Calculated properties

Crystal; Space group; Case; Method; Remark; Specific surface energy [J/m2]
(0001)-oriented NiSn₃ surface; P6₃/m; 5.9-Å-thick slab; r2SCAN meta-GGA; -; 0.44
(100)-oriented Ba₂SnBi₂ surface; Cmc2₁; 4.7-Å-thick slab; r2SCAN meta-GGA; -; 0.48
YPt2Sn; P63/mmc; (10-10) surface, 7.8 Å film; SOGGA; doubtful: it includes the strain energy of another functional's geometry; 1.88
(100)-oriented LaInOSe₂ surface; P4/nmm; 8.2-Å-thick slab; PBEsol+D3(BJ); -; 0.91